DFT results

crystal  symmetry  theory  free path beyond which half of the heat is carried at 600 K by the Boltzmann equation in r2SCAN+U [nm]  share of the heat-carrying phonons' scattering that is by four-phonon collisions at 600 K by the Boltzmann equation in r2SCAN+U [%]
orthoferrite SmFeO3  Pnma  r2SCAN+U  24.1  11.1
Nd$_{3}$FeO$_{6}$  #36  r2SCAN+U  25.9  10.2
Ruddlesden-Popper Sr$_{3}$Fe$_{2}$O$_{6}$  -  r2SCAN+U  8.4  16.0